DFT results

RPBE//r2SCAN+rVV10 run on (NH2 + H)/GaN(10-10) at a coverage of one NH2 on each surface Ga and one H on each surface N, reaction N-GaMe2* + N → N-GaMe(CH2)* + NH (hydrogen abstraction by a radical; following N-H* + GaMe3 → N-GaMe2* + CH4; the grafted Ga is bonded to one N and one NH2 of the surface), 0.99 nm² supercell (remark: not checked against measurements) finished: intrinsic activation energy (adsorbed state to transition state) = 0.67 eV, TS energy relative to isolated reactants = 0.70 eV, reverse energy barrier from the product state before desorption = 0.10 eV, maximum rise in energy from any state to a later one on the full reaction and desorption profile = 0.70 eV
LC-ωPBE-D3(BJ)/SMD//B3LYP-D4 run on Ge-O bond-breaking step in wet etching of GeO2 (modeled by the Ge(OH)3-OGe(OH)3 cluster) by liquid water, no further explicit waters, etchant at 1 mol/L, an alternative to the lowest path found, associative path (remark: this method missed its lab check) finished: effective activation Gibbs energy at 25 °C (maximum rise above the lowest preceding minimum, reactants included) = 112.5 kJ mol⁻¹